{"formula": "a Si dangling bond (backed by two O and one Si) near the interface of SiO2 on Si(001) (model 2)", "case": "0.9 Å into the amorphous SiO2 from interface 1, total charge -1, reaction: Si-H + H in a bond of the channel → bare Si + H2", "xc": "HSE", "remark": "one path at one site in one model; the bonds that change differ from those named; an end point may not be fully relaxed; this method missed its lab check", "energy of the initial state relative to the neutral dangling bond alone, H2 in the gas and an electron at the conduction edge of Si [eV]": 0.06}
{"formula": "threefold-coordinated Si atom bonded to two Si and one O, close to the interface of HfO2/SiO2 on Si(001)", "case": "0.5 Å into the Si from interface 4, the lower (001) face of Si against SiO2, total charge -1, reaction: Si-H + H in a bond of the channel → bare Si + H2", "xc": "HSE", "remark": "one path at one site in one model; the bonds that change differ from those named; this method missed its lab check", "energy of the initial state relative to the neutral dangling bond alone, H2 in the gas and an electron at the conduction edge of Si [eV]": -0.78, "energy of the transition state relative to the neutral dangling bond alone, H2 in the gas and an electron at the conduction edge of Si [eV]": 0.75}